PBEsol gives the (100) facet of monoclinic BiSO3F (P2_1/m) (film thickness 9.1 Å) a calculated smallest direct gap of 3.631 eV.